At the r2SCAN+rVV10 level, the removal of one surface atom as IrF6(g) on initially bare Ir(111), after adsorbing 23.6 F per nm² (0.76 nm² cell) (remark: not checked against measurements; a rebuilt layer, which a real surface needn't reach; an upper bound) shows a ΔE_removal at the most favorable site found, with any ligands drawn from the surface of 2.37 eV.